Task: estimate the rVV10 result for Ir3Ru (I4/mmm).
Answer: density of states within about 0.4 eV of the Fermi energy 0.904 states/eV per atom

Task: estimate the HLE17 result for the (100) face of Ag2B2SSe3 (C2) (t_film = 13.5 Å).
Answer: E_vac − E_VBM 6.9 eV

Q: What does hybrid DFT (HSE06) give for a (100) film of MgY4In3 (about 10 Å thick ({110} on the underlying cubic axes))?
A: The E_vac − E_F is 3.7 eV.

Task: estimate the MACE-MPA-0 (machine-learned potential) result for Ag3Sc2 (I4/mmm).
Answer: Voigt–Reuss–Hill shear modulus 37.57 GPa, Hill-averaged Young's modulus 98.00 GPa, elastic tensor component C11 113.2 GPa, elastic tensor component C12 77.89 GPa, elastic tensor component C13 66.05 GPa and elastic tensor component C33 106.9 GPa

Q: What does MACE-MPA-0 (machine-learned potential) give for Ag4RuY5 (P4/mmm)?
A: The elastic tensor component C44 is 36.25 GPa, the Voigt-Reuss-Hill Poisson ratio ν_VRH is 0.300, the longitudinal wave velocity of the polycrystalline aggregate is 4.021 km s⁻¹, the transverse sound velocity v_t of the polycrystalline aggregate is 2.150 km s⁻¹ and the Θ_D (elastic) is 249.9 K.

Task: estimate the BEEF-vdW result for the (100) face of Ga3Y4Zn (Imm2) (t_film = 9.9 Å).
Answer: E_vac − E_F 3.4 eV

Q: What does DFT (r2SCAN) give for the neutral platinum vacancy in Cu4MgPt (F-43m) (24-atom host supercell, chemical potentials taken from the elemental phases)?
A: The energy of formation is 2.3 eV.

Task: estimate the optB88-vdW result for CdMg3N8Ti4 (P1).
Answer: electron band mass 1.15 m_0

Task: estimate the DFT (r2SCAN) result for the neutral indium vacancy (5-fold site) in In4Rb (I4/mmm) (supercell of 25 atoms, under indium-rich conditions).
Answer: energy of formation 1.3 eV

Q: What does DFT-PBEsol give for neutral interstitial platinum in N2PtY2 (I4/mmm) (25-atom host supercell, chemical potentials taken from the elemental phases)?
A: The energy of formation is 4.7 eV.

Task: estimate the DFT (r2SCAN) result for a lead-for-magnesium substitution in AgBaMg (Pnma) (on 1 of 8 sublattice sites).
Answer: length of lattice vector a 8.083 Å, length of lattice vector b 4.958 Å, c 9.192 Å, average nearest-neighbor distance at the 4-coordinate dopant site 3.156 Å and atomic volume change ΔΩ/Ω_0 -0.301 %

Q: What does HISS+SOC give for the (100) surface of Ba2MgAsSb (Cmc21) (7.1 Å film)?
A: The calculated bandgap is 1.0 eV.

Task: estimate the hybrid DFT (HSE06) result for Co2Cr2Ni3Pt (Fmmm) (remark: doubtful: the cell isn't fully relaxed).
Answer: magnetic moment 1.9 μB/atom

Task: estimate the hybrid DFT (HSE06) result for BiGaHRb (P3m1).
Answer: calculated largest energy gap near the Fermi level 0.402 eV and calculated highest occupied to lowest unoccupied eigenvalue gap 0.402 eV

Task: estimate the GAM result for neutral iron on the magnesium site in Fe2Mg (Fd-3m) (supercell of 24 atoms, under magnesium-rich conditions) (remark: doubtful: it includes the strain energy of another functional's geometry).
Answer: energy of formation -0.6 eV

Q: What does DFT (r2SCAN) give for a lead-for-copper substitution (site 1 of 3) in AgCu3In4Te8 (P1) (on 1 of 6 sublattice sites)?
A: The length of lattice vector a is 6.411 Å, the length of lattice vector b is 7.822 Å, the c is 11.99 Å, the average nearest-neighbor distance at the 4-coordinate dopant site is 3.111 Å and the atomic volume change ΔΩ/Ω_0 is 5.015 %.

Q: What does PBEsol+DMFT give for CoHf4Ru (P4/mmm)?
A: The maximum long-time d-shell magnetic moment in the paramagnetic phase is 0.547 Bohr magnetons, the largest instantaneous d-shell magnetic moment is 1.506 Bohr magnetons and the quasiparticle mass enhancement is 1.321.

Q: What does r2SCAN+SOC give for the neutral niobium vacancy in Au2NbZn3 (P4/mmm) (24-atom host supercell, chemical potentials taken from the elemental phases)?
A: The energy of formation is 1.9 eV.

Q: What does DFT (r2SCAN) give for the (010) face of AgInTe3Zr (P21/m) (t_film = 4.1 Å)?
A: The electron affinity χ is 4.3 eV.

Task: estimate the hybrid DFT (HSE06) result for TiWCu (P4/nmm).
Answer: density of states within about 0.2 eV of the Fermi energy 0.393 states/eV per atom

Task: estimate the hybrid DFT (HSE06) result for Ag3Pd2Sn (C2).
Answer: mean atomic volume 17 Å³ per atom

Q: What does r2SCAN+SOC give for a neutral Ag-on-Pd antisite (site 1 of 4) in Pd8AgZn2 (C2/m) (33-atom cell)?
A: The density of states within about 0.4 eV of the Fermi energy is 0.658 states/eV per atom.

Q: What does MS-B86bl give for the (100) face of NpPd2Si2 (I4/mmm) (t_film = 4.0 Å) (remark: not the ground state)?
A: The density of states within about 0.2 eV of the Fermi energy is 1.356 states/eV per atom, the spin polarization near E_F is 50.85 % and the highest spin magnetic moment among all atomic sites is 3.831 Bohr magnetons.

Task: estimate the hybrid DFT (HSE06) result for the (10-10) face of Cu3Ge2La (P63/mmc) (t_film = 10.6 Å).
Answer: density of states within about 0.2 eV of the Fermi energy 0.415 states/eV per atom

Task: estimate the mBEEF result for S5Ta (P21/m).
Answer: density of states within about 0.4 eV of the Fermi energy 0.257 states/eV per atom

Q: What does rev-vdW-DF2 give for an atomically thin sheet of 1T-tantalum disulfide (3L)?
A: The density of states within about 0.2 eV of the Fermi energy is 0.517 states/eV per atom.

Q: What does hybrid DFT (HSE06) give for GeO6PbTe (P312)?
A: The calculated E_g^dir is 4.017 eV and the hole effective mass (harmonic mean over directions) is 0.606 m_0.

Task: estimate the EV93 result for the (110) surface of Ca3Pd4Bi2 (C2/m) (8.4 Å film).
Answer: density of states within about 0.2 eV of the Fermi energy 0.469 states/eV per atom

Q: What does r2SCAN+rVV10 give for a neutral Ge vacancy in Cu2MnGeSe4 (Pmn21) (32-atom cell)?
A: The calculated highest occupied to lowest unoccupied eigenvalue gap is 0.000 eV.

Task: estimate the vdW-DF2 result for CaI6Sr2 (C2/m).
Answer: calculated bandgap 3.7 eV

Q: What does DFT-PBEsol give for Mg3O6W (R-3)?
A: The calculated largest energy gap near the Fermi level is 3.329 eV and the calculated highest occupied to lowest unoccupied eigenvalue gap is 3.329 eV.

Task: estimate the hybrid DFT (HSE06) result for the (001) surface of cotunnite-type MnF2 (Pnma) (10.3 Å film) (remark: not the ground state; doubtful: the cells may differ in a second way, such as a distortion that only some of them made, so their differences needn't come from the stated change).
Answer: surface formation energy 0.1 J/m2